Computed values

| compound | method | remark | result |
|---|---|---|---|
| HfO2 covered by crystalline HfYN2, with 4.5 O/nm² at the interface | r2SCAN meta-GGA | a learned potential made the glass; this method failed its lab check | effective work function 3.984 eV |
| monolayer HfS2 on NiSi2(110) | r2SCAN+rVV10 with HSE06 band edges | this method failed a lab check: a barrier's change between two contacts, against spectra | electron Schottky barrier 0.339 eV; hole Schottky barrier 1.714 eV |
| Co2MnSn(110)/LaYO3(100) stack | r2SCAN+rVV10 | this method failed a lab check: work of separation | ideal work of separation 1.34 J/m2 |
| amorphous Ti2Y2O7 on Ge | r2SCAN meta-GGA | a learned potential made the glass; this method failed its lab check | volumetric mass density of the gate dielectric 4.333 g/cm3; insulator ε∞ 4.188 |